Relaxed structures from a DFT study of these cases:
- a 2-atom Sb cluster on TiN(111), with a full layer of F in the places of the next N
- a single Sb adatom on TiN(111), with a full layer of F in the places of the next N
- a 3-atom Sb cluster on TiN(111), with a full layer of F in the places of the next N
- a 4-atom Sb cluster on TiN(111), with a full layer of F in the places of the next N
- a 5-atom Sb cluster on TiN(111), with a full layer of F in the places of the next N
- a 6-atom Sb cluster on TiN(111), with a full layer of F in the places of the next N

They can include metastable forms and reference structures, such as a clean host or a free molecule. Learned potentials proposed many of the starting structures, and made any amorphous part.

A slab (F12N36O12Sb2Ti48), relaxed in PBEsol with the first 48 atoms held:
110
Lattice="10.3475 0 0 -5.1737 8.9612 0 0 0 27.9" pbc="T T F"
O 1.725 0 2
O 6.898 0 2
O -0.862 1.494 2
O 4.311 1.494 2
O 1.725 2.987 2
O 6.898 2.987 2
O -0.862 4.481 2
O 4.311 4.481 2
O -3.449 5.974 2
O 1.725 5.974 2
O -0.862 7.468 2
O 4.311 7.468 2
Ti 3.449 0 2.95
Ti 8.623 0 2.95
Ti 0.862 1.494 2.95
Ti 6.036 1.494 2.95
Ti -1.725 2.987 2.95
Ti 3.449 2.987 2.95
Ti 0.862 4.481 2.95
Ti 6.036 4.481 2.95
Ti -1.725 5.974 2.95
Ti 3.449 5.974 2.95
Ti -4.312 7.468 2.95
Ti 0.862 7.468 2.95
N 0 0 4.17
N 5.174 0 4.17
N 2.587 1.494 4.17
N 7.761 1.494 4.17
N 0 2.987 4.17
N 5.174 2.987 4.17
N -2.587 4.481 4.17
N 2.587 4.481 4.17
N 0 5.974 4.17
N 5.174 5.974 4.17
N -2.587 7.468 4.17
N 2.587 7.468 4.17
Ti 1.725 0 5.389
Ti 6.898 0 5.389
Ti -0.862 1.494 5.389
Ti 4.311 1.494 5.389
Ti 1.725 2.987 5.389
Ti 6.898 2.987 5.389
Ti -0.862 4.481 5.389
Ti 4.311 4.481 5.389
Ti -3.449 5.974 5.389
Ti 1.725 5.974 5.389
Ti -0.862 7.468 5.389
Ti 4.311 7.468 5.389
N 3.449 0 6.612
N 8.623 0 6.613
N 0.862 1.494 6.613
N 6.036 1.494 6.611
N -1.724 2.987 6.612
N 3.449 2.987 6.613
N 0.862 4.48 6.611
N 6.036 4.481 6.613
N -1.724 5.974 6.613
N 3.45 5.974 6.612
N -4.311 7.467 6.612
N 0.862 7.468 6.612
Ti 0 0 7.849
Ti 5.173 0.001 7.849
Ti 7.76 1.494 7.85
Ti 0 2.988 7.849
Ti 5.174 2.987 7.85
Ti 2.587 4.481 7.849
Ti 5.174 5.974 7.849
Ti -2.587 7.467 7.85
Ti 2.587 1.494 7.851
Ti -2.587 4.481 7.851
Ti 0 5.974 7.85
Ti 2.587 7.468 7.851
N 1.725 0 9.048
N 4.312 1.494 9.049
N 6.898 2.985 9.047
N -0.86 4.48 9.05
N 1.724 5.974 9.047
N 6.898 0 9.051
N -0.863 1.496 9.054
N 1.724 2.987 9.051
N 4.313 4.481 9.056
N -3.451 5.976 9.051
N -0.863 7.468 9.055
N 4.312 7.466 9.051
Ti 3.447 0.004 10.125
Ti 0.864 1.489 10.127
Ti 6.036 1.495 10.124
Ti 3.446 2.984 10.124
Ti 8.617 2.994 10.125
Ti 0.865 4.484 10.125
Ti 6.046 4.477 10.125
Ti -1.727 5.968 10.125
Ti 3.442 5.976 10.124
Ti -4.311 7.473 10.124
Ti 0.866 7.466 10.125
Ti 3.451 8.96 10.127
F -0.001 0.002 11.381
F 5.174 0 11.376
F 2.587 1.495 11.382
F 7.761 1.493 11.379
F 0.001 2.986 11.376
F 5.174 2.987 11.378
F -2.587 4.481 11.387
F 2.587 4.48 11.379
F -0.001 5.974 11.378
F 5.174 5.973 11.372
F -2.585 7.467 11.377
F 2.586 7.468 11.382
Sb 9.076 2.173 14.806
Sb 10.021 0.193 15.966

A slab (F12N36O12Sb3Ti48, net moment 1 μB), relaxed in r2SCAN+rVV10 with the first 48 atoms held:
111
Lattice="10.3475 0 0 -5.1737 8.9612 0 0 0 27.9" pbc="T T F"
O 1.725 0 2
O 6.898 0 2
O -0.862 1.494 2
O 4.311 1.494 2
O 1.725 2.987 2
O 6.898 2.987 2
O -0.862 4.481 2
O 4.311 4.481 2
O -3.449 5.974 2
O 1.725 5.974 2
O -0.862 7.468 2
O 4.311 7.468 2
Ti 3.449 0 2.95
Ti 8.623 0 2.95
Ti 0.862 1.494 2.95
Ti 6.036 1.494 2.95
Ti -1.725 2.987 2.95
Ti 3.449 2.987 2.95
Ti 0.862 4.481 2.95
Ti 6.036 4.481 2.95
Ti -1.725 5.974 2.95
Ti 3.449 5.974 2.95
Ti -4.312 7.468 2.95
Ti 0.862 7.468 2.95
N 0 0 4.17
N 5.174 0 4.17
N 2.587 1.494 4.17
N 7.761 1.494 4.17
N 0 2.987 4.17
N 5.174 2.987 4.17
N -2.587 4.481 4.17
N 2.587 4.481 4.17
N 0 5.974 4.17
N 5.174 5.974 4.17
N -2.587 7.468 4.17
N 2.587 7.468 4.17
Ti 1.725 0 5.389
Ti 6.898 0 5.389
Ti -0.862 1.494 5.389
Ti 4.311 1.494 5.389
Ti 1.725 2.987 5.389
Ti 6.898 2.987 5.389
Ti -0.862 4.481 5.389
Ti 4.311 4.481 5.389
Ti -3.449 5.974 5.389
Ti 1.725 5.974 5.389
Ti -0.862 7.468 5.389
Ti 4.311 7.468 5.389
N 3.449 0 6.625
N 8.623 0 6.624
N 0.862 1.494 6.624
N 6.036 1.494 6.624
N -1.724 2.987 6.625
N 3.45 2.987 6.624
N 0.862 4.481 6.624
N 6.036 4.481 6.624
N -1.724 5.974 6.624
N 3.449 5.974 6.625
N -4.311 7.468 6.624
N 0.862 7.468 6.624
Ti 0 0 7.873
Ti 5.175 0 7.873
Ti 2.587 1.495 7.873
Ti 7.76 1.493 7.874
Ti 0.001 2.987 7.875
Ti 5.174 2.987 7.874
Ti -2.587 4.481 7.873
Ti 2.586 4.48 7.873
Ti 0 5.974 7.874
Ti 5.174 5.975 7.873
Ti -2.588 7.467 7.874
Ti 2.586 7.469 7.875
N 1.724 0.001 9.082
N -0.862 1.493 9.084
N 4.312 1.495 9.082
N 1.722 2.988 9.078
N 6.897 2.987 9.083
N -0.863 4.482 9.082
N 4.312 4.48 9.084
N -3.448 5.976 9.078
N 1.724 5.974 9.083
N -0.862 7.467 9.082
N 4.313 7.468 9.082
N 1.726 8.96 9.078
Ti 3.45 0.001 10.167
Ti 0.864 1.497 10.17
Ti 6.04 1.486 10.167
Ti -1.725 2.989 10.17
Ti 3.441 2.987 10.167
Ti 0.861 4.478 10.169
Ti 6.041 4.489 10.167
Ti -1.727 5.974 10.17
Ti 3.45 5.975 10.17
Ti -4.31 7.466 10.17
Ti 0.864 7.471 10.17
Ti 3.448 8.959 10.169
F 0.001 0.001 11.418
F 5.168 0 11.427
F 2.59 1.489 11.427
F 7.765 1.491 11.418
F -0.002 2.987 11.423
F 5.174 2.988 11.399
F -2.586 4.482 11.424
F 2.582 4.483 11.419
F 0 5.976 11.417
F 5.175 5.976 11.423
F -2.585 7.471 11.422
F 2.587 7.466 11.424
Sb 4.272 1.523 14.643
Sb 6.684 2.743 14.649
Sb 4.231 4.225 14.64

A slab (F12N36O12Sb3Ti48, net moment 1 μB), relaxed in r2SCAN+rVV10 with the first 48 atoms held:
111
Lattice="10.3475 0 0 -5.1737 8.9612 0 0 0 27.9" pbc="T T F"
O 1.725 0 2
O 6.898 0 2
O -0.862 1.494 2
O 4.311 1.494 2
O 1.725 2.987 2
O 6.898 2.987 2
O -0.862 4.481 2
O 4.311 4.481 2
O -3.449 5.974 2
O 1.725 5.974 2
O -0.862 7.468 2
O 4.311 7.468 2
Ti 3.449 0 2.95
Ti 8.623 0 2.95
Ti 0.862 1.494 2.95
Ti 6.036 1.494 2.95
Ti -1.725 2.987 2.95
Ti 3.449 2.987 2.95
Ti 0.862 4.481 2.95
Ti 6.036 4.481 2.95
Ti -1.725 5.974 2.95
Ti 3.449 5.974 2.95
Ti -4.312 7.468 2.95
Ti 0.862 7.468 2.95
N 0 0 4.17
N 5.174 0 4.17
N 2.587 1.494 4.17
N 7.761 1.494 4.17
N 0 2.987 4.17
N 5.174 2.987 4.17
N -2.587 4.481 4.17
N 2.587 4.481 4.17
N 0 5.974 4.17
N 5.174 5.974 4.17
N -2.587 7.468 4.17
N 2.587 7.468 4.17
Ti 1.725 0 5.389
Ti 6.898 0 5.389
Ti -0.862 1.494 5.389
Ti 4.311 1.494 5.389
Ti 1.725 2.987 5.389
Ti 6.898 2.987 5.389
Ti -0.862 4.481 5.389
Ti 4.311 4.481 5.389
Ti -3.449 5.974 5.389
Ti 1.725 5.974 5.389
Ti -0.862 7.468 5.389
Ti 4.311 7.468 5.389
N 3.448 0 6.623
N 8.622 0 6.623
N 0.864 1.494 6.627
N 6.037 1.494 6.627
N -1.726 2.988 6.623
N 3.448 2.987 6.623
N 0.864 4.481 6.627
N 6.038 4.481 6.626
N -1.725 5.974 6.622
N 3.448 5.974 6.623
N -4.31 7.468 6.627
N 0.864 7.468 6.627
Ti 5.168 0 7.875
Ti 10.342 0 7.875
Ti 2.592 1.494 7.873
Ti 7.767 1.494 7.873
Ti -0.005 2.987 7.873
Ti 5.168 2.988 7.873
Ti -2.581 4.482 7.873
Ti 2.593 4.481 7.874
Ti -0.005 5.975 7.873
Ti 5.168 5.974 7.873
Ti -2.581 7.467 7.872
Ti 2.593 7.469 7.872
N 1.729 0.001 9.093
N 6.903 0 9.091
N 4.308 1.493 9.073
N 9.481 1.495 9.07
N 1.73 2.988 9.092
N 6.903 2.987 9.092
N -0.868 4.481 9.072
N 4.307 4.481 9.073
N -3.445 5.975 9.091
N 1.729 5.974 9.093
N -0.866 7.467 9.07
N 4.308 7.47 9.073
Ti 8.643 0.004 10.17
Ti 0.842 1.497 10.17
Ti 6.019 1.492 10.17
Ti -1.704 2.986 10.172
Ti 3.47 2.986 10.171
Ti 0.84 4.479 10.168
Ti 6.018 4.481 10.167
Ti -1.706 5.977 10.171
Ti 3.47 5.977 10.169
Ti 0.842 7.469 10.17
Ti 6.019 7.468 10.169
Ti -1.703 8.958 10.171
F 0.007 0 11.436
F 5.18 0.001 11.438
F 2.582 1.488 11.402
F 7.757 1.495 11.408
F 0.007 2.988 11.44
F 5.187 2.989 11.436
F 2.577 4.482 11.393
F 7.755 4.481 11.406
F 0.005 5.974 11.436
F 5.186 5.973 11.44
F -2.592 7.468 11.409
F 2.583 7.474 11.401
Sb 2.672 3.099 14.632
Sb 4.704 4.881 14.648
Sb 2.212 5.928 14.629

A slab (F12N36O12Sb3Ti48, net moment 1 μB), relaxed in r2SCAN+rVV10 with the first 48 atoms held:
111
Lattice="10.3475 0 0 -5.1737 8.9612 0 0 0 27.9" pbc="T T F"
O 1.725 0 2
O 6.898 0 2
O -0.862 1.494 2
O 4.311 1.494 2
O 1.725 2.987 2
O 6.898 2.987 2
O -0.862 4.481 2
O 4.311 4.481 2
O -3.449 5.974 2
O 1.725 5.974 2
O -0.862 7.468 2
O 4.311 7.468 2
Ti 3.449 0 2.95
Ti 8.623 0 2.95
Ti 0.862 1.494 2.95
Ti 6.036 1.494 2.95
Ti -1.725 2.987 2.95
Ti 3.449 2.987 2.95
Ti 0.862 4.481 2.95
Ti 6.036 4.481 2.95
Ti -1.725 5.974 2.95
Ti 3.449 5.974 2.95
Ti -4.312 7.468 2.95
Ti 0.862 7.468 2.95
N 0 0 4.17
N 5.174 0 4.17
N 2.587 1.494 4.17
N 7.761 1.494 4.17
N 0 2.987 4.17
N 5.174 2.987 4.17
N -2.587 4.481 4.17
N 2.587 4.481 4.17
N 0 5.974 4.17
N 5.174 5.974 4.17
N -2.587 7.468 4.17
N 2.587 7.468 4.17
Ti 1.725 0 5.389
Ti 6.898 0 5.389
Ti -0.862 1.494 5.389
Ti 4.311 1.494 5.389
Ti 1.725 2.987 5.389
Ti 6.898 2.987 5.389
Ti -0.862 4.481 5.389
Ti 4.311 4.481 5.389
Ti -3.449 5.974 5.389
Ti 1.725 5.974 5.389
Ti -0.862 7.468 5.389
Ti 4.311 7.468 5.389
N 3.449 0.001 6.626
N 8.624 0 6.624
N 0.862 1.493 6.624
N 6.036 1.495 6.625
N -1.724 2.988 6.626
N 3.45 2.987 6.623
N 0.862 4.482 6.625
N 6.036 4.48 6.623
N -1.724 5.974 6.623
N 3.449 5.975 6.627
N -4.312 7.469 6.625
N 0.863 7.467 6.623
Ti -0.001 0.002 7.873
Ti 5.177 -0.001 7.873
Ti 2.585 1.498 7.873
Ti 7.76 1.49 7.873
Ti 0.003 2.986 7.875
Ti 5.173 2.989 7.874
Ti -2.589 4.485 7.873
Ti 2.587 4.477 7.873
Ti -0.001 5.976 7.872
Ti 5.177 5.973 7.873
Ti -2.587 7.465 7.874
Ti 2.585 7.472 7.875
N 1.722 0.002 9.087
N -0.86 1.492 9.082
N 4.312 1.497 9.087
N 1.726 2.988 9.071
N 6.896 2.987 9.087
N -0.862 4.484 9.087
N 4.314 4.478 9.082
N -3.448 5.973 9.071
N 1.722 5.976 9.087
N -0.862 7.465 9.081
N 4.312 7.471 9.088
N 1.725 8.96 9.072
Ti 8.611 0.007 10.169
Ti 0.866 1.508 10.169
Ti 6.043 1.48 10.17
Ti -1.722 2.983 10.169
Ti 3.437 2.992 10.17
Ti 0.869 4.469 10.17
Ti 6.039 4.493 10.169
Ti -1.736 5.978 10.17
Ti 3.453 5.968 10.167
Ti -4.303 7.455 10.169
Ti 0.86 7.481 10.168
Ti -1.722 8.957 10.17
F 0.008 0.002 11.399
F 5.17 0.002 11.43
F 2.589 1.491 11.421
F 7.76 1.501 11.43
F -0.003 2.989 11.429
F 5.175 2.988 11.407
F -2.585 4.478 11.421
F 2.587 4.484 11.43
F 0.001 5.973 11.407
F 5.175 5.973 11.431
F -2.586 7.472 11.428
F 2.581 7.463 11.41
Sb 3.803 6.084 14.623
Sb 3.619 8.777 14.572
Sb 4.679 7.373 16.833

A slab (F12N36O12Sb3Ti48, net moment 1 μB), relaxed in r2SCAN+rVV10 with the first 48 atoms held:
111
Lattice="10.3475 0 0 -5.1737 8.9612 0 0 0 27.9" pbc="T T F"
O 1.725 0 2
O 6.898 0 2
O -0.862 1.494 2
O 4.311 1.494 2
O 1.725 2.987 2
O 6.898 2.987 2
O -0.862 4.481 2
O 4.311 4.481 2
O -3.449 5.974 2
O 1.725 5.974 2
O -0.862 7.468 2
O 4.311 7.468 2
Ti 3.449 0 2.95
Ti 8.623 0 2.95
Ti 0.862 1.494 2.95
Ti 6.036 1.494 2.95
Ti -1.725 2.987 2.95
Ti 3.449 2.987 2.95
Ti 0.862 4.481 2.95
Ti 6.036 4.481 2.95
Ti -1.725 5.974 2.95
Ti 3.449 5.974 2.95
Ti -4.312 7.468 2.95
Ti 0.862 7.468 2.95
N 0 0 4.17
N 5.174 0 4.17
N 2.587 1.494 4.17
N 7.761 1.494 4.17
N 0 2.987 4.17
N 5.174 2.987 4.17
N -2.587 4.481 4.17
N 2.587 4.481 4.17
N 0 5.974 4.17
N 5.174 5.974 4.17
N -2.587 7.468 4.17
N 2.587 7.468 4.17
Ti 1.725 0 5.389
Ti 6.898 0 5.389
Ti -0.862 1.494 5.389
Ti 4.311 1.494 5.389
Ti 1.725 2.987 5.389
Ti 6.898 2.987 5.389
Ti -0.862 4.481 5.389
Ti 4.311 4.481 5.389
Ti -3.449 5.974 5.389
Ti 1.725 5.974 5.389
Ti -0.862 7.468 5.389
Ti 4.311 7.468 5.389
N 3.45 -0.001 6.624
N 8.623 0 6.624
N 0.862 1.493 6.624
N 6.036 1.493 6.624
N -1.724 2.987 6.624
N 3.449 2.987 6.624
N 0.863 4.481 6.624
N 6.036 4.481 6.624
N -1.724 5.974 6.624
N 3.449 5.974 6.625
N -4.311 7.468 6.624
N 0.862 7.468 6.625
Ti 5.174 0.001 7.875
Ti 2.587 1.493 7.873
Ti 7.76 1.493 7.873
Ti 0.001 2.988 7.874
Ti 5.174 2.987 7.873
Ti -2.586 4.481 7.875
Ti 2.586 4.48 7.875
Ti 0 5.973 7.874
Ti 5.174 5.975 7.873
Ti -2.587 7.467 7.874
Ti 2.587 7.468 7.874
Ti -5.174 8.96 7.875
N 6.899 0.001 9.081
N -0.861 1.494 9.082
N 4.313 1.492 9.08
N 1.725 2.987 9.081
N 6.898 2.987 9.081
N -0.863 4.481 9.081
N 4.311 4.48 9.082
N -3.449 5.974 9.081
N 1.725 5.974 9.083
N -0.862 7.467 9.083
N 4.312 7.469 9.081
N -3.449 8.959 9.081
Ti 3.449 0.001 10.17
Ti 8.622 0 10.169
Ti 0.866 1.492 10.167
Ti 6.037 1.493 10.169
Ti -1.726 2.987 10.168
Ti 3.45 2.981 10.167
Ti 0.861 4.48 10.168
Ti 6.035 4.482 10.168
Ti -1.726 5.973 10.17
Ti 3.452 5.977 10.168
Ti 0.864 7.469 10.169
Ti 6.036 7.465 10.17
F 0 0.001 11.419
F 5.175 0.002 11.42
F 2.587 1.493 11.424
F 7.762 1.495 11.422
F 0.001 2.979 11.416
F 5.174 2.987 11.42
F 2.593 4.475 11.413
F 7.757 4.479 11.421
F -0.001 5.979 11.417
F 5.172 5.973 11.425
F -2.587 7.468 11.421
F 2.589 7.47 11.422
Sb -0.711 4.325 14.584
Sb 1.813 5.676 14.631
Sb -0.389 6.713 15.806

A slab (F12N36O12Sb3Ti48, net moment 0.9 μB), relaxed in RPBE with the first 48 atoms held:
111
Lattice="10.3475 0 0 -5.1737 8.9612 0 0 0 27.9" pbc="T T F"
O 1.725 0 2
O 6.898 0 2
O -0.862 1.494 2
O 4.311 1.494 2
O 1.725 2.987 2
O 6.898 2.987 2
O -0.862 4.481 2
O 4.311 4.481 2
O -3.449 5.974 2
O 1.725 5.974 2
O -0.862 7.468 2
O 4.311 7.468 2
Ti 3.449 0 2.95
Ti 8.623 0 2.95
Ti 0.862 1.494 2.95
Ti 6.036 1.494 2.95
Ti -1.725 2.987 2.95
Ti 3.449 2.987 2.95
Ti 0.862 4.481 2.95
Ti 6.036 4.481 2.95
Ti -1.725 5.974 2.95
Ti 3.449 5.974 2.95
Ti -4.312 7.468 2.95
Ti 0.862 7.468 2.95
N 0 0 4.17
N 5.174 0 4.17
N 2.587 1.494 4.17
N 7.761 1.494 4.17
N 0 2.987 4.17
N 5.174 2.987 4.17
N -2.587 4.481 4.17
N 2.587 4.481 4.17
N 0 5.974 4.17
N 5.174 5.974 4.17
N -2.587 7.468 4.17
N 2.587 7.468 4.17
Ti 1.725 0 5.389
Ti 6.898 0 5.389
Ti -0.862 1.494 5.389
Ti 4.311 1.494 5.389
Ti 1.725 2.987 5.389
Ti 6.898 2.987 5.389
Ti -0.862 4.481 5.389
Ti 4.311 4.481 5.389
Ti -3.449 5.974 5.389
Ti 1.725 5.974 5.389
Ti -0.862 7.468 5.389
Ti 4.311 7.468 5.389
N 3.448 0 6.658
N 8.622 0 6.657
N 0.864 1.493 6.661
N 6.037 1.494 6.661
N -1.726 2.987 6.658
N 3.448 2.987 6.657
N 0.864 4.481 6.661
N 6.038 4.481 6.661
N -1.726 5.974 6.657
N 3.448 5.974 6.658
N -4.31 7.468 6.662
N 0.864 7.468 6.661
Ti 5.168 0 7.925
Ti 10.342 0 7.925
Ti 2.591 1.494 7.924
Ti 7.766 1.494 7.924
Ti -0.005 2.987 7.923
Ti 5.168 2.988 7.922
Ti -2.581 4.481 7.925
Ti 2.592 4.48 7.925
Ti -0.005 5.975 7.923
Ti 5.169 5.974 7.923
Ti -2.582 7.467 7.924
Ti 2.592 7.468 7.924
N 4.308 1.493 9.149
N 9.482 1.493 9.148
N -0.866 4.481 9.149
N 4.308 4.481 9.148
N -0.866 7.468 9.147
N 4.308 7.468 9.149
N 1.728 0 9.172
N 6.902 0 9.17
N 1.728 2.987 9.17
N 6.902 2.987 9.171
N -3.445 5.974 9.17
N 1.728 5.974 9.171
Ti 8.642 0.001 10.27
Ti 0.842 1.496 10.27
Ti 6.018 1.493 10.269
Ti -1.703 2.985 10.27
Ti 3.469 2.987 10.268
Ti 0.842 4.479 10.269
Ti 6.017 4.481 10.268
Ti -1.705 5.977 10.269
Ti 3.469 5.975 10.268
Ti 0.842 7.469 10.269
Ti 6.018 7.466 10.27
Ti -1.704 8.96 10.27
F 0.006 -0.001 11.593
F 5.179 0 11.595
F 2.584 1.494 11.564
F 7.757 1.494 11.564
F 0.006 2.987 11.597
F 5.181 2.989 11.594
F 2.582 4.481 11.563
F 7.757 4.481 11.563
F 0.006 5.974 11.594
F 5.181 5.971 11.6
F -2.591 7.468 11.566
F 2.583 7.467 11.563
Sb 2.733 3.184 15.714
Sb 4.785 4.995 15.71
Sb 2.255 6.037 15.732

A slab (F12N36O12Sb3Ti48, net moment 1 μB), relaxed in PBEsol with the first 48 atoms held:
111
Lattice="10.3475 0 0 -5.1737 8.9612 0 0 0 27.9" pbc="T T F"
O 1.725 0 2
O 6.898 0 2
O -0.862 1.494 2
O 4.311 1.494 2
O 1.725 2.987 2
O 6.898 2.987 2
O -0.862 4.481 2
O 4.311 4.481 2
O -3.449 5.974 2
O 1.725 5.974 2
O -0.862 7.468 2
O 4.311 7.468 2
Ti 3.449 0 2.95
Ti 8.623 0 2.95
Ti 0.862 1.494 2.95
Ti 6.036 1.494 2.95
Ti -1.725 2.987 2.95
Ti 3.449 2.987 2.95
Ti 0.862 4.481 2.95
Ti 6.036 4.481 2.95
Ti -1.725 5.974 2.95
Ti 3.449 5.974 2.95
Ti -4.312 7.468 2.95
Ti 0.862 7.468 2.95
N 0 0 4.17
N 5.174 0 4.17
N 2.587 1.494 4.17
N 7.761 1.494 4.17
N 0 2.987 4.17
N 5.174 2.987 4.17
N -2.587 4.481 4.17
N 2.587 4.481 4.17
N 0 5.974 4.17
N 5.174 5.974 4.17
N -2.587 7.468 4.17
N 2.587 7.468 4.17
Ti 1.725 0 5.389
Ti 6.898 0 5.389
Ti -0.862 1.494 5.389
Ti 4.311 1.494 5.389
Ti 1.725 2.987 5.389
Ti 6.898 2.987 5.389
Ti -0.862 4.481 5.389
Ti 4.311 4.481 5.389
Ti -3.449 5.974 5.389
Ti 1.725 5.974 5.389
Ti -0.862 7.468 5.389
Ti 4.311 7.468 5.389
N 3.448 0 6.611
N 8.622 0 6.611
N 0.864 1.494 6.614
N 6.037 1.494 6.614
N -1.726 2.987 6.611
N 3.448 2.987 6.611
N 0.864 4.481 6.614
N 6.037 4.481 6.614
N -1.726 5.974 6.611
N 3.448 5.974 6.611
N -4.31 7.468 6.614
N 0.864 7.468 6.614
Ti 2.592 1.494 7.849
Ti 7.766 1.494 7.849
Ti -0.005 2.987 7.849
Ti 5.168 2.987 7.849
Ti -2.581 4.481 7.849
Ti -0.005 5.975 7.849
Ti 5.169 5.974 7.849
Ti -2.582 7.467 7.849
Ti 2.592 7.469 7.848
Ti 5.169 0.001 7.851
Ti 10.342 0 7.851
Ti 2.592 4.48 7.85
N 4.308 1.493 9.043
N 9.482 1.494 9.041
N -0.867 4.481 9.041
N 4.308 4.481 9.042
N -0.865 7.468 9.04
N 4.308 7.469 9.042
N 1.728 0 9.061
N 6.902 0 9.059
N 1.728 2.987 9.06
N 6.902 2.987 9.059
N -3.446 5.974 9.059
N 1.728 5.974 9.061
Ti 8.64 0.002 10.126
Ti 0.844 1.496 10.125
Ti 6.02 1.493 10.126
Ti -1.706 2.986 10.126
Ti 3.467 2.986 10.126
Ti 0.842 4.479 10.124
Ti 6.02 4.481 10.123
Ti -1.708 5.976 10.126
Ti 3.467 5.976 10.125
Ti 0.845 7.469 10.125
Ti 6.021 7.467 10.126
Ti -1.706 8.959 10.126
F 0.005 0 11.392
F 5.178 0 11.394
F 2.583 1.491 11.37
F 7.758 1.495 11.369
F 0.005 2.987 11.395
F 5.184 2.99 11.394
F 2.579 4.481 11.364
F 7.757 4.481 11.368
F 0.005 5.975 11.394
F 5.183 5.97 11.402
F -2.59 7.468 11.371
F 2.583 7.471 11.369
Sb 2.713 3.173 14.841
Sb 2.252 5.973 14.846
Sb 4.746 4.947 14.854

A slab (F12N36O12Sb3Ti48, net moment 0.9 μB), relaxed in RPBE with the first 48 atoms held:
111
Lattice="10.3475 0 0 -5.1737 8.9612 0 0 0 27.9" pbc="T T F"
O 1.725 0 2
O 6.898 0 2
O -0.862 1.494 2
O 4.311 1.494 2
O 1.725 2.987 2
O 6.898 2.987 2
O -0.862 4.481 2
O 4.311 4.481 2
O -3.449 5.974 2
O 1.725 5.974 2
O -0.862 7.468 2
O 4.311 7.468 2
Ti 3.449 0 2.95
Ti 8.623 0 2.95
Ti 0.862 1.494 2.95
Ti 6.036 1.494 2.95
Ti -1.725 2.987 2.95
Ti 3.449 2.987 2.95
Ti 0.862 4.481 2.95
Ti 6.036 4.481 2.95
Ti -1.725 5.974 2.95
Ti 3.449 5.974 2.95
Ti -4.312 7.468 2.95
Ti 0.862 7.468 2.95
N 0 0 4.17
N 5.174 0 4.17
N 2.587 1.494 4.17
N 7.761 1.494 4.17
N 0 2.987 4.17
N 5.174 2.987 4.17
N -2.587 4.481 4.17
N 2.587 4.481 4.17
N 0 5.974 4.17
N 5.174 5.974 4.17
N -2.587 7.468 4.17
N 2.587 7.468 4.17
Ti 1.725 0 5.389
Ti 6.898 0 5.389
Ti -0.862 1.494 5.389
Ti 4.311 1.494 5.389
Ti 1.725 2.987 5.389
Ti 6.898 2.987 5.389
Ti -0.862 4.481 5.389
Ti 4.311 4.481 5.389
Ti -3.449 5.974 5.389
Ti 1.725 5.974 5.389
Ti -0.862 7.468 5.389
Ti 4.311 7.468 5.389
N 3.45 -0.001 6.659
N 8.623 0 6.659
N 0.863 1.493 6.659
N 6.036 1.493 6.659
N -1.724 2.987 6.659
N 3.45 2.987 6.659
N 0.863 4.48 6.659
N 6.036 4.48 6.659
N -1.724 5.974 6.659
N 3.449 5.974 6.66
N -4.311 7.467 6.659
N 0.862 7.467 6.66
Ti 5.175 0 7.925
Ti 2.587 1.493 7.924
Ti 7.761 1.492 7.924
Ti 0.001 2.987 7.923
Ti 5.174 2.986 7.924
Ti -2.586 4.481 7.925
Ti 2.587 4.479 7.924
Ti 0 5.973 7.924
Ti 5.175 5.974 7.924
Ti -2.587 7.467 7.925
Ti 2.587 7.467 7.924
Ti -5.173 8.96 7.925
N 6.899 -0.001 9.158
N -0.862 1.492 9.161
N 4.312 1.493 9.159
N 1.725 2.987 9.158
N 6.898 2.986 9.16
N -0.862 4.48 9.159
N 4.312 4.48 9.161
N -3.449 5.974 9.158
N 1.725 5.973 9.16
N -0.862 7.467 9.161
N 4.313 7.468 9.159
N -3.449 8.96 9.16
Ti 3.45 0.001 10.269
Ti 0.865 1.494 10.268
Ti 6.036 1.491 10.269
Ti -1.724 2.987 10.268
Ti 3.449 2.984 10.268
Ti 0.862 4.478 10.267
Ti 6.038 4.481 10.269
Ti -1.726 5.972 10.269
Ti 3.451 5.976 10.268
Ti -4.311 7.465 10.269
Ti 0.865 7.468 10.269
Ti 3.447 8.958 10.269
F 0 0 11.575
F 2.587 1.493 11.579
F 7.762 1.493 11.577
F 0.002 2.984 11.576
F 5.174 2.987 11.575
F -2.585 4.479 11.58
F 2.588 4.478 11.574
F 0.001 5.972 11.576
F 5.174 5.972 11.579
F -2.586 7.467 11.577
F 2.587 7.465 11.581
F 0 8.96 11.578
Sb -1.416 5.642 15.868
Sb 1.112 7.053 15.926
Sb -1.187 8.154 16.924
